DFT results

formula, symmetry, system, method, remark, result
ScZnIn2, Cmcm, "(001) surface, 5.0 Å film", r2SCAN+rVV10, -, electron work function 3.94 eV
CsRbHOCl, Cm, "(010) surface, 12.9 Å film", PBEsol+D3(BJ), doubtful: it includes the strain energy of another functional's geometry, specific surface energy 0.44 J/m2
Ni4Pt7(100) surface, "P-1, no. 2", 9.1 Å thick layer, DFT (PBEsol), -, specific surface energy 2.25 J/m2
CuGdOSe(100) surface, "P4/nmm, no. 129", 7.8 Å thick layer, DFT (PBEsol), -, mean nearest-neighbor separation 2.263 Å; slab thickness d between the centres of the outermost atoms 5.957 Å; shortest nearest-neighbor distance 2.117 Å
Ru6WTi2Ta3, "Imm2, no. 44", -, PET-OMat-S (machine-learned potential), -, Hill shear modulus 92.40 GPa; Hill Young's modulus EH 245.2 GPa; highest zone-center phonon frequency of the computed cell 275.6 cm⁻¹; mixing enthalpy with respect to Immm Ta5WRu6 and Immm Ti5WRu6 24.45 meV/atom; VRH Poisson's ratio 0.327; isotropic aggregate VP 5.290 km s⁻¹
Na2HOBr, P21/m, -, DFT (PBEsol), -, bulk elastic modulus 26 GPa
LaIrGe2, Cmcm, -, DFT (r2SCAN), -, unit-cell parameter a 4.402 Å; unit cell dimension b 17.25 Å; unit-cell parameter c 4.397 Å; D_calc 9.480 g/cm3; mean nearest-neighbor separation 2.648 Å; shortest nearest-neighbor distance 2.407 Å
CuNi2Co4, "P3m1, no. 156", -, hybrid DFT (HSE06), -, D(E) averaged from about 0.4 eV below to about 0.4 eV above EF 0.398 states/eV per atom; spin polarization near the Fermi level -47.44 %; maximum site-projected spin moment 2.125 Bohr magnetons
Cr4Mo3V2(10-10) surface, "P-3m1, no. 164", 7.3 Å thick layer, r2SCAN+rVV10, -, D(E) averaged from about 0.2 eV below to about 0.2 eV above EF 0.902 states/eV per atom
CuCa4, "Pm-3m, no. 221", "Li atom occupying a Cu lattice site, site fraction 1/8", optB88-vdW, -, energy of substitution 1.16 eV
ordered RbNaCdTe1.5Se0.5, "Pm, no. 6", -, DFT (PBEsol), doubtful: the cell and its end members may not have kept one structure, mixing enthalpy with respect to P2/m RbNaCdTe2 and P2/m RbNaCdSe2 3.044 meV/atom
Ga2In2IrSr(001) surface, "Pmma, no. 51", 14.5 Å thick layer, DFT (r2SCAN), -, theoretical Eg 0.00 eV